Simulation summary

monoclinic (P21/c) ZrO2 with Mg on 3.12% of the cation sites and compensating vacancies on 1.56% of the O sites, clamped to the polar phase's (001) plane at +1% biaxial strain, in its own lowest orientation, one quasi-random Zr31MgO63 cell by r2SCAN+rVV10 → effective coordination of Mg atoms 5.7, d$_{mean}$(Mg), bond length 2.121 Å, effective coordination of Zr atoms 6.7, d$_{mean}$(Zr), bond length 2.146 Å, effective coordination of O atoms 3.4, d$_{mean}$(O), bond length 2.146 Å